Computed values

WC gives AgRhS2 (space group R-3m) a calculated smallest direct gap of 0.897 eV.